Crystal  Symmetry  Theory  Remark  Result  observed
zircon-type VLuO<sub>4</sub>  No. 141  r²SCAN  -  aa component of the lattice thermal conductivity tensor at 300 K (BTE with r2SCAN force constants) 6.44 W/(m·K); κ<sub>ph</sub>(300 K) parallel to b from the Peierls–Boltzmann equation at the r²SCAN level 6.44 W/(m·K); r2SCAN BTE lattice thermal conductivity along c at 300 K 7.77 W/(m·K); phonon MFP at 50% of cumulative κ<sub>L</sub> at 300 K from the Boltzmann transport equation with r2SCAN 27.3 nm; lattice contribution to the thermal conductivity at 300 K (directional average, single isotope per element, r2SCAN + BTE) 6.89 W/(m·K); four-phonon contribution to the total scattering rate of heat-carrying phonons at 300 K (BTE, r2SCAN) 6.4 %  thermal conductivity 8 W/(m K) (single crystal, along c, undoped, approximate literature average), thermal conductivity 9.77 W/(m K) (zircon type, along c)
ordered ZnSe<sub>0.8</sub>S<sub>0.2</sub>  No. 160  r²SCAN  -  aa component of the lattice thermal conductivity tensor at 300 K (BTE with r2SCAN force constants) 15.72 W/(m·K); κ<sub>ph</sub>(300 K) parallel to b from the Peierls–Boltzmann equation at the r²SCAN level 15.72 W/(m·K); r2SCAN BTE lattice thermal conductivity along c at 300 K 13.30 W/(m·K); phonon MFP at 50% of cumulative κ<sub>L</sub> at 300 K from the Boltzmann transport equation with r2SCAN 213.0 nm; lattice contribution to the thermal conductivity at 300 K (directional average, single isotope per element, r2SCAN + BTE) 15.53 W/(m·K); four-phonon contribution to the total scattering rate of heat-carrying phonons at 300 K (BTE, r2SCAN) 13.7 %  -
Cs2GeSe3  C2/m  r2SCAN+rVV10  -  aa component of the lattice thermal conductivity tensor at 300 K (BTE with r2SCAN force constants) 0.32 W/(m·K); κ<sub>ph</sub>(300 K) parallel to b from the Peierls–Boltzmann equation at the r²SCAN level 0.64 W/(m·K); r2SCAN BTE lattice thermal conductivity along c at 300 K 0.31 W/(m·K); phonon MFP at 50% of cumulative κ<sub>L</sub> at 300 K from the Boltzmann transport equation with r2SCAN 6.0 nm; lattice contribution to the thermal conductivity at 300 K (directional average, single isotope per element, r2SCAN + BTE) 0.46 W/(m·K); four-phonon contribution to the total scattering rate of heat-carrying phonons at 300 K (BTE, r2SCAN) 25.4 %  -
CdLuCsTe<sub>3</sub>  No. 63  r2SCAN+rVV10  -  aa component of the lattice thermal conductivity tensor at 300 K (BTE with r2SCAN force constants) 1.65 W/(m·K); κ<sub>ph</sub>(300 K) parallel to b from the Peierls–Boltzmann equation at the r²SCAN level 0.47 W/(m·K); r2SCAN BTE lattice thermal conductivity along c at 300 K 1.19 W/(m·K); phonon MFP at 50% of cumulative κ<sub>L</sub> at 300 K from the Boltzmann transport equation with r2SCAN 16.0 nm; lattice contribution to the thermal conductivity at 300 K (directional average, single isotope per element, r2SCAN + BTE) 1.11 W/(m·K); four-phonon contribution to the total scattering rate of heat-carrying phonons at 300 K (BTE, r2SCAN) 12.7 %  -
Ag2CdSiTe4  I-42m  r2SCAN+rVV10  -  aa component of the lattice thermal conductivity tensor at 300 K (BTE with r2SCAN force constants) 0.81 W/(m·K); κ<sub>ph</sub>(300 K) parallel to b from the Peierls–Boltzmann equation at the r²SCAN level 0.81 W/(m·K); r2SCAN BTE lattice thermal conductivity along c at 300 K 0.63 W/(m·K); phonon MFP at 50% of cumulative κ<sub>L</sub> at 300 K from the Boltzmann transport equation with r2SCAN 14.4 nm; lattice contribution to the thermal conductivity at 300 K (directional average, single isotope per element, r2SCAN + BTE) 0.76 W/(m·K); four-phonon contribution to the total scattering rate of heat-carrying phonons at 300 K (BTE, r2SCAN) 30.8 %  -
Cd2Zn2Te3S  C2  r2SCAN+rVV10  -  aa component of the lattice thermal conductivity tensor at 300 K (BTE with r2SCAN force constants) 4.48 W/(m·K); κ<sub>ph</sub>(300 K) parallel to b from the Peierls–Boltzmann equation at the r²SCAN level 4.70 W/(m·K); r2SCAN BTE lattice thermal conductivity along c at 300 K 4.83 W/(m·K); phonon MFP at 50% of cumulative κ<sub>L</sub> at 300 K from the Boltzmann transport equation with r2SCAN 111.5 nm; lattice contribution to the thermal conductivity at 300 K (directional average, single isotope per element, r2SCAN + BTE) 4.78 W/(m·K); four-phonon contribution to the total scattering rate of heat-carrying phonons at 300 K (BTE, r2SCAN) 20.0 %  -
BaTe<sub>3</sub>O<sub>7</sub>  No. 14  r²SCAN  -  aa component of the lattice thermal conductivity tensor at 300 K (BTE with r2SCAN force constants) 1.12 W/(m·K); κ<sub>ph</sub>(300 K) parallel to b from the Peierls–Boltzmann equation at the r²SCAN level 0.94 W/(m·K); r2SCAN BTE lattice thermal conductivity along c at 300 K 1.21 W/(m·K); phonon MFP at 50% of cumulative κ<sub>L</sub> at 300 K from the Boltzmann transport equation with r2SCAN 10.3 nm; lattice contribution to the thermal conductivity at 300 K (directional average, single isotope per element, r2SCAN + BTE) 1.04 W/(m·K); four-phonon contribution to the total scattering rate of heat-carrying phonons at 300 K (BTE, r2SCAN) 10.6 %  -
GeS<sub>2</sub>  No. 122  r²SCAN  -  aa component of the lattice thermal conductivity tensor at 300 K (BTE with r2SCAN force constants) 6.55 W/(m·K); κ<sub>ph</sub>(300 K) parallel to b from the Peierls–Boltzmann equation at the r²SCAN level 6.55 W/(m·K); r2SCAN BTE lattice thermal conductivity along c at 300 K 8.99 W/(m·K); phonon MFP at 50% of cumulative κ<sub>L</sub> at 300 K from the Boltzmann transport equation with r2SCAN 37.0 nm; lattice contribution to the thermal conductivity at 300 K (directional average, single isotope per element, r2SCAN + BTE) 7.57 W/(m·K); four-phonon contribution to the total scattering rate of heat-carrying phonons at 300 K (BTE, r2SCAN) 13.3 %  -
HfMgO<sub>3</sub>  No. 161  r²SCAN  -  aa component of the lattice thermal conductivity tensor at 300 K (BTE with r2SCAN force constants) 11.34 W/(m·K); κ<sub>ph</sub>(300 K) parallel to b from the Peierls–Boltzmann equation at the r²SCAN level 11.34 W/(m·K); r2SCAN BTE lattice thermal conductivity along c at 300 K 13.55 W/(m·K); phonon MFP at 50% of cumulative κ<sub>L</sub> at 300 K from the Boltzmann transport equation with r2SCAN 71.6 nm; lattice contribution to the thermal conductivity at 300 K (directional average, single isotope per element, r2SCAN + BTE) 12.17 W/(m·K); four-phonon contribution to the total scattering rate of heat-carrying phonons at 300 K (BTE, r2SCAN) 4.0 %  -
Sr<sub>3</sub>B<sub>2</sub>O<sub>6</sub>  No. 167  r²SCAN  -  aa component of the lattice thermal conductivity tensor at 300 K (BTE with r2SCAN force constants) 1.41 W/(m·K); κ<sub>ph</sub>(300 K) parallel to b from the Peierls–Boltzmann equation at the r²SCAN level 1.41 W/(m·K); r2SCAN BTE lattice thermal conductivity along c at 300 K 1.25 W/(m·K); phonon MFP at 50% of cumulative κ<sub>L</sub> at 300 K from the Boltzmann transport equation with r2SCAN 2.0 nm; lattice contribution to the thermal conductivity at 300 K (directional average, single isotope per element, r2SCAN + BTE) 1.46 W/(m·K); four-phonon contribution to the total scattering rate of heat-carrying phonons at 300 K (BTE, r2SCAN) 25.0 %  -
scheelite-type ZnCaF<sub>4</sub>  -  r²SCAN  -  aa component of the lattice thermal conductivity tensor at 300 K (BTE with r2SCAN force constants) 2.34 W/(m·K); κ<sub>ph</sub>(300 K) parallel to b from the Peierls–Boltzmann equation at the r²SCAN level 2.34 W/(m·K); r2SCAN BTE lattice thermal conductivity along c at 300 K 1.71 W/(m·K); phonon MFP at 50% of cumulative κ<sub>L</sub> at 300 K from the Boltzmann transport equation with r2SCAN 3.6 nm; lattice contribution to the thermal conductivity at 300 K (directional average, single isotope per element, r2SCAN + BTE) 2.14 W/(m·K); four-phonon contribution to the total scattering rate of heat-carrying phonons at 300 K (BTE, r2SCAN) 21.3 %  -
Al<sub>4</sub>Y<sub>4</sub>O<sub>11</sub>  No. 1  r²SCAN  -  aa component of the lattice thermal conductivity tensor at 300 K (BTE with r2SCAN force constants) 9.28 W/(m·K); κ<sub>ph</sub>(300 K) parallel to b from the Peierls–Boltzmann equation at the r²SCAN level 7.57 W/(m·K); r2SCAN BTE lattice thermal conductivity along c at 300 K 10.41 W/(m·K); phonon MFP at 50% of cumulative κ<sub>L</sub> at 300 K from the Boltzmann transport equation with r2SCAN 97.9 nm; lattice contribution to the thermal conductivity at 300 K (directional average, single isotope per element, r2SCAN + BTE) 9.09 W/(m·K); four-phonon contribution to the total scattering rate of heat-carrying phonons at 300 K (BTE, r2SCAN) 2.9 %  -
Al<sub>2</sub>FeS<sub>4</sub>  No. 164  r2SCAN+rVV10  without scattering by spins  aa component of the lattice thermal conductivity tensor at 300 K (BTE with r2SCAN force constants) 11.05 W/(m·K); κ<sub>ph</sub>(300 K) parallel to b from the Peierls–Boltzmann equation at the r²SCAN level 11.05 W/(m·K); r2SCAN BTE lattice thermal conductivity along c at 300 K 2.09 W/(m·K); lattice contribution to the thermal conductivity at 300 K (directional average, single isotope per element, r2SCAN + BTE) 8.10 W/(m·K); vdW-corrected r2SCAN phonon thermal conductivity κ<sub>ph</sub> in the direction of best heat conduction at 300 K 11.0 W/(m·K)  -
rock-salt BaPo  -  r2SCAN+rVV10  -  aa component of the lattice thermal conductivity tensor at 300 K (BTE with r2SCAN force constants) 6.48 W/(m·K); κ<sub>ph</sub>(300 K) parallel to b from the Peierls–Boltzmann equation at the r²SCAN level 6.48 W/(m·K); r2SCAN BTE lattice thermal conductivity along c at 300 K 6.48 W/(m·K); phonon MFP at 50% of cumulative κ<sub>L</sub> at 300 K from the Boltzmann transport equation with r2SCAN 32.9 nm; lattice contribution to the thermal conductivity at 300 K (directional average, single isotope per element, r2SCAN + BTE) 6.49 W/(m·K); four-phonon contribution to the total scattering rate of heat-carrying phonons at 300 K (BTE, r2SCAN) 16.6 %  -
Mg2GeO4  Fd-3m  r²SCAN  -  aa component of the lattice thermal conductivity tensor at 300 K (BTE with r2SCAN force constants) 34.25 W/(m·K); κ<sub>ph</sub>(300 K) parallel to b from the Peierls–Boltzmann equation at the r²SCAN level 34.25 W/(m·K); r2SCAN BTE lattice thermal conductivity along c at 300 K 34.25 W/(m·K); phonon MFP at 50% of cumulative κ<sub>L</sub> at 300 K from the Boltzmann transport equation with r2SCAN 116.6 nm; lattice contribution to the thermal conductivity at 300 K (directional average, single isotope per element, r2SCAN + BTE) 35.78 W/(m·K); four-phonon contribution to the total scattering rate of heat-carrying phonons at 300 K (BTE, r2SCAN) 3.0 %  -
CdMg<sub>2</sub>Te<sub>3</sub>  No. 9  r2SCAN+rVV10  -  aa component of the lattice thermal conductivity tensor at 300 K (BTE with r2SCAN force constants) 4.65 W/(m·K); κ<sub>ph</sub>(300 K) parallel to b from the Peierls–Boltzmann equation at the r²SCAN level 4.32 W/(m·K); r2SCAN BTE lattice thermal conductivity along c at 300 K 4.68 W/(m·K); phonon MFP at 50% of cumulative κ<sub>L</sub> at 300 K from the Boltzmann transport equation with r2SCAN 156.3 nm; lattice contribution to the thermal conductivity at 300 K (directional average, single isotope per element, r2SCAN + BTE) 4.58 W/(m·K); four-phonon contribution to the total scattering rate of heat-carrying phonons at 300 K (BTE, r2SCAN) 18.3 %  -
ordered Mg<sub>0.25</sub>Cd<sub>0.5</sub>Zn<sub>0.25</sub>Te  No. 82  r²SCAN  -  aa component of the lattice thermal conductivity tensor at 300 K (BTE with r2SCAN force constants) 5.13 W/(m·K); κ<sub>ph</sub>(300 K) parallel to b from the Peierls–Boltzmann equation at the r²SCAN level 5.13 W/(m·K); r2SCAN BTE lattice thermal conductivity along c at 300 K 4.83 W/(m·K); phonon MFP at 50% of cumulative κ<sub>L</sub> at 300 K from the Boltzmann transport equation with r2SCAN 190.2 nm; lattice contribution to the thermal conductivity at 300 K (directional average, single isotope per element, r2SCAN + BTE) 5.11 W/(m·K); four-phonon contribution to the total scattering rate of heat-carrying phonons at 300 K (BTE, r2SCAN) 18.4 %  -
Sc<sub>2</sub>MnO<sub>4</sub>  No. 227  r²SCAN  without scattering by spins  aa component of the lattice thermal conductivity tensor at 300 K (BTE with r2SCAN force constants) 17.22 W/(m·K); κ<sub>ph</sub>(300 K) parallel to b from the Peierls–Boltzmann equation at the r²SCAN level 17.22 W/(m·K); r2SCAN BTE lattice thermal conductivity along c at 300 K 17.22 W/(m·K); lattice contribution to the thermal conductivity at 300 K (directional average, single isotope per element, r2SCAN + BTE) 17.23 W/(m·K); max. principal κ<sub>L</sub> (300 K, BTE, r2SCAN) 17.22 W/(m·K)  -
Na3NbO4  C2/m  r²SCAN  -  aa component of the lattice thermal conductivity tensor at 300 K (BTE with r2SCAN force constants) 2.21 W/(m·K); κ<sub>ph</sub>(300 K) parallel to b from the Peierls–Boltzmann equation at the r²SCAN level 1.70 W/(m·K); r2SCAN BTE lattice thermal conductivity along c at 300 K 2.23 W/(m·K); phonon MFP at 50% of cumulative κ<sub>L</sub> at 300 K from the Boltzmann transport equation with r2SCAN 15.4 nm; lattice contribution to the thermal conductivity at 300 K (directional average, single isotope per element, r2SCAN + BTE) 2.03 W/(m·K); four-phonon contribution to the total scattering rate of heat-carrying phonons at 300 K (BTE, r2SCAN) 16.4 %  -
Ga<sub>2</sub>CuAgSe<sub>4</sub>  No. 82  r²SCAN  -  aa component of the lattice thermal conductivity tensor at 300 K (BTE with r2SCAN force constants) 2.20 W/(m·K); κ<sub>ph</sub>(300 K) parallel to b from the Peierls–Boltzmann equation at the r²SCAN level 2.20 W/(m·K); r2SCAN BTE lattice thermal conductivity along c at 300 K 2.04 W/(m·K); phonon MFP at 50% of cumulative κ<sub>L</sub> at 300 K from the Boltzmann transport equation with r2SCAN 75.4 nm; lattice contribution to the thermal conductivity at 300 K (directional average, single isotope per element, r2SCAN + BTE) 2.16 W/(m·K); four-phonon contribution to the total scattering rate of heat-carrying phonons at 300 K (BTE, r2SCAN) 20.0 %  -
BaSr3Zr4O12  Pm  r²SCAN  -  aa component of the lattice thermal conductivity tensor at 300 K (BTE with r2SCAN force constants) 2.81 W/(m·K); κ<sub>ph</sub>(300 K) parallel to b from the Peierls–Boltzmann equation at the r²SCAN level 2.51 W/(m·K); r2SCAN BTE lattice thermal conductivity along c at 300 K 2.72 W/(m·K); phonon MFP at 50% of cumulative κ<sub>L</sub> at 300 K from the Boltzmann transport equation with r2SCAN 11.6 nm; lattice contribution to the thermal conductivity at 300 K (directional average, single isotope per element, r2SCAN + BTE) 2.69 W/(m·K); four-phonon contribution to the total scattering rate of heat-carrying phonons at 300 K (BTE, r2SCAN) 12.6 %  -
orthorhombic ZnSiN<sub>2</sub>  No. 33  r²SCAN  -  aa component of the lattice thermal conductivity tensor at 300 K (BTE with r2SCAN force constants) 50.67 W/(m·K); κ<sub>ph</sub>(300 K) parallel to b from the Peierls–Boltzmann equation at the r²SCAN level 52.19 W/(m·K); r2SCAN BTE lattice thermal conductivity along c at 300 K 60.26 W/(m·K); phonon MFP at 50% of cumulative κ<sub>L</sub> at 300 K from the Boltzmann transport equation with r2SCAN 700.3 nm; lattice contribution to the thermal conductivity at 300 K (directional average, single isotope per element, r2SCAN + BTE) 56.21 W/(m·K); four-phonon contribution to the total scattering rate of heat-carrying phonons at 300 K (BTE, r2SCAN) 3.7 %  -
Cd<sub>2</sub>MgTe<sub>3</sub>  No. 9  r2SCAN+rVV10  -  aa component of the lattice thermal conductivity tensor at 300 K (BTE with r2SCAN force constants) 3.64 W/(m·K); κ<sub>ph</sub>(300 K) parallel to b from the Peierls–Boltzmann equation at the r²SCAN level 3.28 W/(m·K); r2SCAN BTE lattice thermal conductivity along c at 300 K 3.59 W/(m·K); phonon MFP at 50% of cumulative κ<sub>L</sub> at 300 K from the Boltzmann transport equation with r2SCAN 172.9 nm; lattice contribution to the thermal conductivity at 300 K (directional average, single isotope per element, r2SCAN + BTE) 3.51 W/(m·K); four-phonon contribution to the total scattering rate of heat-carrying phonons at 300 K (BTE, r2SCAN) 25.3 %  -
CaSc2O4  Pnma  r²SCAN  -  aa component of the lattice thermal conductivity tensor at 300 K (BTE with r2SCAN force constants) 4.85 W/(m·K); κ<sub>ph</sub>(300 K) parallel to b from the Peierls–Boltzmann equation at the r²SCAN level 11.43 W/(m·K); r2SCAN BTE lattice thermal conductivity along c at 300 K 4.78 W/(m·K); phonon MFP at 50% of cumulative κ<sub>L</sub> at 300 K from the Boltzmann transport equation with r2SCAN 20.1 nm; lattice contribution to the thermal conductivity at 300 K (directional average, single isotope per element, r2SCAN + BTE) 7.05 W/(m·K); four-phonon contribution to the total scattering rate of heat-carrying phonons at 300 K (BTE, r2SCAN) 9.0 %  -